transition-state theory on optB88-vdW//r²SCAN+rVV10 run on a-HfO2 (6.7 OH/nm²), reaction O-H* + Hf(NEtMe)4 → O-Hf(NEtMe)3* + HNEtMe (Hf(NEtMe)4 = tetrakis(ethylmethylamido)hafnium) at a full inhibitor layer of aniline (bound by aniline + OH* → C6H6N* + H2O; 4.2 per nm²), 1.19 nm² slab cell, gas phase at 10 Pa (remark: not checked against measurements; a surface atom is drawn up, over an unknown barrier; an unconfirmed saddle; crowded by its periodic images; one patch of a glass that a learned potential made; with estimated vibrations) finished: log10 of the net rate per site in s⁻¹, ignoring competing reactions (150 °C) = -19.0, log10 of the net rate per site in s⁻¹, ignoring competing reactions (250 °C) = -16.7, log10 of the net rate per site in s⁻¹, ignoring competing reactions (350 °C) = -15.2
B3LYP-D4/C-PCM run on second transition state in the aqueous cleavage of the Si-N bond of Si(NH2)3-NHSiH3 (a cluster model of silicon nitride) by HF with HCl, 3 further explicit waters, etchant at 1 mol/L, its parts already together, associative path; at this point: Si-O forms finished: Si-N distance (bond to the leaving group) = 1.738 Å, magnitude of the imaginary frequency = 74 cm-1, Si-O distance (forming bond) = 2.540 Å, angle between the forming bond and the bond to the leaving group = 171 degrees
r2SCAN run on one N atom replacing one O atom in a-InGaZnO4 at a reduced density of 4.75 g/cm³, O site with Ga, Zn and In neighbors at 1.83, 2.00 and 2.06 Å in the pristine host, Fermi level at the CBM, relative to ½N2 and ½O2 (remark: a learned potential made the glass; not checked against measurements, and a related check on crystals missed; one site in one model) finished: formation energy (charge +1) = 5.66 eV, formation energy (charge -1) = 4.09 eV
rev-vdW-DF2 run on the reaction Ta(NH2)Cp(CO)* → TaCp(CO)* + NH2* on N-terminated ε-TaN(10-11) (remark: this method missed its lab check) finished: activation barrier from the adsorbed reactant = 0.78 eV
PBEsol run on monoclinic (P21/c) Hf0.5Zr0.5O2 with Ge on 3.12% of the cation sites and Ti on 3.12% of the cation sites, stress-free, one quasi-random Hf15Zr15GeTiO64 cell finished: mean static permittivity (at fixed strain) = 20.1, lowest principal static permittivity (at fixed strain) = 16.5, middle principal static permittivity (at fixed strain) = 20.6, highest principal static permittivity (at fixed strain) = 23.3
LDA run on Ce-doped polar orthorhombic ZrO2 (Pca2₁) with Ce on 6.25% of cation sites, (001) epitaxial film, -2% biaxial strain, alloy modeled by one Zr30Ce2O64 SQS (remark: not checked against measurements) finished: lattice constant a = 5.124 Å, lattice constant b = 4.942 Å, lattice constant c = 5.136 Å
ωB97M-V//ωB97X-D3(BJ) run on gas-phase dissociative ionization e⁻ + InH2(SiMe3) → InH(SiMe3)⁺ + H + 2 e⁻ (remark: not checked against measurements) finished: thermochemical threshold energy at 0 K = 8.65 eV
optB88-vdW on rev-vdW-DF2 geometries run on pristine anatase TiO2(101), ordered monolayer of the amine C10H6F17N (R-NH2 → RNH2*, R = 1H,1H,2H,2H-perfluorodecyl) (remark: not checked against measurements; a small difference, which magnifies errors) finished: reaction energy per added molecule (on going from 2.07 to 2.58 per nm², negative if favourable) = -2.5 eV, reaction energy per added molecule (on going from 2.58 to 3.45 per nm², negative if favourable) = -2.2 eV
transition-state theory on optB88-vdW//r²SCAN+rVV10 run on a-Al2O3 (7.2 OH/nm²), reaction [C4H7O2]* + MoO2Cl2 → Cl* + [C4H7O2]MoO2Cl* at a full inhibitor layer of butanoic acid (bound by nPrCOOH + OH* → C4H7O2* + H2O; 4.5 per nm²), 1.11 nm² slab cell, gas phase at 10 Pa (remark: not checked against measurements; an unconfirmed saddle; one patch of a glass that a learned potential made; the slab has a lower form; with estimated vibrations) finished: log10 of the rate constant of the reaction from the adsorbed state in s⁻¹ (400 °C) = 2.1
HSE06 (partly with r²SCAN force constants) + T-matrix and Boltzmann transport run on MgO [Fm-3m], vacancy on O's site, neutral (remark: the same calculation in r2SCAN missed its lab check; the change in the bonds probably reaches beyond the atoms calculated; a lower structure may have been missed; this charge state may not be the stable one) finished: threshold defect concentration (lowering the lattice thermal conductivity at 300 K by 10%) = 1.5e+20 cm⁻³
harmonic transition-state theory on rev-vdW-DF2 run on H abstraction from adsorbed cyclo[C(CHCH3)CHCHCHCH] giving adsorbed cyclo[C(CHCH2)CHCHCHCH] and adsorbed H on Ni-terminated δ-Ni2Si(100) (b < a < c setting) (remark: this method missed its lab check on barriers) finished: log10 of the forward rate constant in s⁻¹ (200 °C) = 5.9, log10 of the forward rate constant in s⁻¹ (300 °C) = 7.1, log10 of the forward rate constant in s⁻¹ (400 °C) = 8.0, log10 of the backward rate constant in s⁻¹ (300 °C, per site at unit coverages) = 7.7, log10 of the reaction probability per collision from the gas (300 °C) = 0.0
r²SCAN + a wind-force scattering model run on Re2Al [I4/mmm], jump of one host Re atom into a neighboring Re vacancy, 3.24 Å jump with fractional vector 0, 0, 0.34 (remark: this method missed its lab check; its sign is often wrong in transition metals) finished: electron-wind coefficient K, the wind's effective charge times the resistivity (negative if pushed along the electron flow) (current along the jump) = -734 μΩ cm
HSE06 + Boltzmann transport with a constant mean free path run on rocksalt NbC [Fm-3m, #225], r2SCAN-relaxed structure (remark: not checked against measurements) finished: transverse orbital magnetoresistance Δρ/ρ (averaged over three axes, with field times mean free path at 100 T nm) = 0.25 %, transverse orbital magnetoresistance Δρ/ρ (averaged over three axes, with field times mean free path at 1000 T nm) = 11 %, longitudinal orbital magnetoresistance Δρ/ρ (averaged over three axes, with field times mean free path at 100 T nm) = 0.091 %, longitudinal orbital magnetoresistance Δρ/ρ (averaged over three axes, with field times mean free path at 1000 T nm) = 2.9 %
PBE0-D3(BJ)//ωB97X-D3(BJ) run on the gas-phase dissociation InCl(NMe2)2 → InCl(NMe2) + NMe2 (remark: not checked against measurements) finished: bond dissociation energy at 0 K = 1.99 eV
r2SCAN run on AlN, defect pair of substitutional germanium on the aluminum site and substitutional carbon on the nitrogen site, charge state +1, Cs symmetry finished: bond length C-Ge (at the defect) = 1.886 Å, net spin moment = 1 μB
PBEsol ΔSCF on r²SCAN+rVV10 geometries run on Mo(110), with half a layer of O in threefold hollows (2×1), surface Mo atom (bonded to 2 O and 10 Mo, and to O of the adsorbate; 1.1 Å below the adsorbate-free surface's top heavy atom) beside intact adsorbed tricarbonyl(2,3-dimethylbutadiene)ruthenium, coverage 0.89 per nm² (remark: its lab check passed, but had no case like this; at best metastable, as a reacted form is lower) finished: core-level Mo 3d5/2 binding energy (from the Fermi level, calibrated to one measured line) = 228.29 eV, core-level Mo 3d5/2 binding-energy shift (relative to the substrate's own line) = 0.40 eV
DD-PBE0 on HSE06 geometries run on alpha-quartz SiO2 [P3_221, #154], defect pair of a silicon vacancy and substitutional fluorine on the oxygen site, charge -2, spin 1/2, about C1 symmetry, nucleus: Si with 4 O at 1.58 to 1.66 Å, 3.54 Å from the atom with the most spin (remark: HSE06, which gave the structure, may spread the hole too far) finished: net spin on the atom (in its Voronoi cell) = 0.009 electrons
r2SCAN run on rock salt Al0.75Sc0.25N with compensating vacancies on 4.17% of the cation sites and compensating vacancies on 4.17% of the N sites, no applied stress, one SQS realization with cell contents Al34Sc12N46 (remark: the same calculation in r2SCAN+rVV10 missed its lab check) finished: energy relative to the wurtzite phase = 131.9 meV per formula unit
r2SCAN run on Lu- and Ta-codoped o-ZrO2 (Pca2₁), Lu at 3.12% and Ta at 3.12% of the cation sublattice, no applied stress, one SQS realization with cell contents Zr30LuTaO64 (remark: not checked against measurements) finished: lattice constant a = 5.286 Å, lattice constant b = 5.072 Å, lattice constant c = 5.098 Å
ωB97M-V//PBE0-D3(BJ) run on the gas-phase reaction Co(acac)2 → Co(CH3C(O)CHCO)(acac) + CH3, acac: acetylacetonate (remark: not checked against measurements; spin-contaminated; a ground state's spin is unsure) finished: reaction enthalpy at 298 K = 357.8 kJ/mol
harmonic transition-state theory on RPBE//rev-vdW-DF2 run on the reaction cyclo[CH(SiH3)CHCHCHCH]* → cyclo[CH(SiH2)CHCHCHCH]* + H* on Si-terminated tetragonal MoSi2(112) (remark: the surface itself rearranges) finished: log10 of the backward rate constant in s⁻¹ (300 °C, per site at unit coverages) = -3.0
r2SCAN run on Tl-doped InGaZnO4 (R3m, 25% of In sites substituted, 3.1×10²¹ cm⁻³), crystalline, Ga and Zn in distinct layers, ordered neutral dopants, lattice constants fixed at pristine r2SCAN values, SOC neglected (remark: not checked against measurements) finished: mean energy of the Tl s level in the conduction band (above the valence band edge) = 3.79 eV, bottom of the Tl s level in the conduction band (above the valence band edge) = 3.15 eV, top of the Tl s level in the conduction band (above the valence band edge) = 4.40 eV, filling of the Tl s level in the conduction band = 0.0 %, share on Tl of the Tl s level in the conduction band = 34 %
PBE0-D3(BJ)//ωB97X-D3(BJ) run on gaseous CH2, name: methylene (remark: the singlet is spin-contaminated, so the true gap may differ much) finished: electronic energy of the singlet relative to the triplet = 0.36 eV
r²SCAN+rVV10 run on Y,Sc-codoped polar orthorhombic (Pca2_1) Hf0.5Zr0.5O2 with Y on 6.25% and Sc on 6.25% of the cation sites and compensating vacancies on 3.12% of the O sites, σ = 0, Hf14Zr14Y2Sc2O62 SQS (one configuration), monodomain, direction 1 = longest axis, direction 3 = +P defined from the fluorite structure (remark: not checked against measurements; the polar phase is strongly distorted) finished: piezoelectric constant e31 = 3.48 C/m², piezoelectric constant e32 = -0.62 C/m², piezoelectric constant e15 = 0.29 C/m², piezoelectric constant e24 = 1.34 C/m²